Calculated properties

Ga6O12Sr4Te in I-43m, No. 217, lattice fixed to that of Sr4Al6O12Te | LAK | calculated band-gap energy: 2.8 eV
BeCaO4Zn2 in I-42m, No. 121 | DFT-HSE06 | calculated band-gap energy: 3.9 eV
Nb2W in C2/m, No. 12 | DFT-PBEsol | calculated band-gap energy: 0.0 eV
As2B4PSb in Pmm2, No. 25, (100) biaxial strain, ε∥ = +1%, ε⊥ = 0 | DFT-PBEsol | calculated band-gap energy: 0.5 eV
BeTe in F-43m | DFT-r2SCAN | calculated band-gap energy: 2.4 eV; vs expt.: band gap = 2.8 eV
BeMgTe4Zn2 in P-42m, No. 111 | DFT (LDA) | calculated band-gap energy: 1.7 eV
cubic SnTe, -1% (111) biaxial strain | DFT-r2SCAN | calculated band-gap energy: 0.0 eV; vs expt.: unstrained SnTe (rock-salt, Fm-3m): band gap = 0.3 eV (0 K, direct)
CaO5PbZr in P-1, No. 2, [100] axis strained uniaxially by +1.2% | DFT-HSE06 | calculated band-gap energy: 3.0 eV